Computed values

| formula | symmetry | theory | remark | result |
|---|---|---|---|---|
| ordered BaGa$_2$Te$_{2.5}$Se$_{1.5}$ | No. 6 | DFT (r2SCAN) | doubtful | hole mass (harmonic mean over directions) 0.696 m_e |
| Ba$_2$GaSbO$_6$ | No. 225 | DFT (PBEsol) | doubtful | hole mass (harmonic mean over directions) 0.969 m_e |
| ordered Rb$_{0.75}$K$_{0.25}$H | No. 221 | r²SCAN+D3(BJ) | - | hole mass (harmonic mean over directions) 0.911 m_e |
| MgPb$_2$S$_2$Se | No. 139 | HLE16 | - | hole mass (harmonic mean over directions) 0.477 m_e |
| BeCdSi$_2$P$_4$ | No. 82 | DFT (LDA) | - | hole mass (harmonic mean over directions) 0.301 m_e |
| ordered CuIn$_{0.5}$Al$_{0.5}$O$_2$ | No. 12 | LDA+U | doubtful | hole mass (harmonic mean over directions) 2.496 m_e |
| InAl3AsSb3 | Cm | TASK | - | hole mass (harmonic mean over directions) 0.217 m_e |
| Li$_4$IrO$_4$ | No. 12 | hybrid DFT (HSE06) | not the ground state; doubtful | hole mass (harmonic mean over directions) 3.022 m_e |
| InGa3AlP5 | Cm | DFT (r2SCAN) | - | hole mass (harmonic mean over directions) 0.396 m_e; highest zone-centre vibration of the computed cell 438.7 cm⁻¹; energy of mixing from Ga4AlP5 and In4AlP5 in the Imm2 structure 11.97 meV/atom |
| ordered GeS$_{0.2}$Se$_{0.4}$Te$_{0.4}$ | No. 107 | DFT (PBEsol) | doubtful: the gap is so narrow that the bands may be inverted | hole mass (harmonic mean over directions) 0.078 m_e |
| KSrHgAs | No. 216 | HLE16 | - | hole mass (harmonic mean over directions) 0.395 m_e |
| Sr$_2$AuP | No. 225 | DFT (PBEsol) | - | hole mass (harmonic mean over directions) 0.151 m_e; shear modulus (Hill average) 30.66 GPa; Young's modulus (Hill average) 76.64 GPa; elastic constant C11 108.9 GPa; elastic constant C12 22.13 GPa |
| MgNb$_2$O$_2$F$_8$ | No. 12 | LDA+U | - | hole mass (harmonic mean over directions) 4.059 m_e |
| ScInS2 | R3m | LMBJ | - | hole mass (harmonic mean over directions) 0.318 m_e |
| ordered Cs$_{0.5}$K$_{0.5}$GeF$_3$ | No. 6 | MGGAC | doubtful | hole mass (harmonic mean over directions) 1.558 m_e |
| ordered ZrGe$_{0.5}$Sn$_{0.5}$O$_4$ | No. 82 | DFT (r2SCAN) | doubtful | hole mass (harmonic mean over directions) 3.355 m_e |
| Ca$_2$MoO$_5$ | No. 5 | DFT (PBEsol) | doubtful | hole mass (harmonic mean over directions) 2.366 m_e |
| Na$_2$GeMoN$_4$ | No. 82 | optB88-vdW | - | hole mass (harmonic mean over directions) 1.886 m_e |
| C$_3$ClN | No. 11 | vdW-DF3-opt1 | - | hole mass (harmonic mean over directions) 1.335 m_e |
| BeZnTe$_2$ | No. 8 | DFT (r2SCAN) | - | hole mass (harmonic mean over directions) 0.296 m_e; highest zone-centre vibration of the computed cell 460.0 cm⁻¹ |
| MgCdZnO3 | P3m1 | MN15-L | doubtful | hole mass (harmonic mean over directions) 0.674 m_e |
| Hf$_4$Ir$_4$BiSb$_3$ | No. 215 | hybrid DFT (HSE06) | - | hole mass (harmonic mean over directions) 0.256 m_e; energy of mixing from HfIrSb and HfIrBi in the F-43m structure 1.920 meV/atom |
| Pb$_4$CdS$_3$Se$_2$ | No. 107 | DFT (r2SCAN) | - | hole mass (harmonic mean over directions) 0.246 m_e |
| BaBiAsO$_6$ | No. 149 | MS-PBEl | doubtful | hole mass (harmonic mean over directions) 6.700 m_e |
| ordered NaGa$_{0.5}$Al$_{0.5}$O$_2$ | No. 82 | r²SCAN+D3(BJ) | doubtful | hole mass (harmonic mean over directions) 2.894 m_e |
| ordered ZnS$_{0.6}$Se$_{0.2}$Te$_{0.2}$ | No. 160 | DFT (r2SCAN) | - | hole mass (harmonic mean over directions) 0.321 m_e |
| LuGaO$_3$ | No. 167 | WC | - | hole mass (harmonic mean over directions) 0.939 m_e |
| H4CrO2Br2 | C2/m | DFT (PBEsol) | doubtful | hole mass (harmonic mean over directions) 3.034 m_e |
| Cd6SnO8 | Fm-3m | MS1 | doubtful: the gap is so narrow that the bands may be inverted | hole mass (harmonic mean over directions) 0.822 m_e |
| Al$_2$SnSe | No. 122 | r²SCAN+D3(BJ) | doubtful | hole mass (harmonic mean over directions) 0.489 m_e |
| AlNbO$_4$ | No. 216 | DFT (r2SCAN) | doubtful | hole mass (harmonic mean over directions) 2.347 m_e |
| Sr2Se3S3 | P1 | mTASK | - | hole mass (harmonic mean over directions) 0.847 m_e |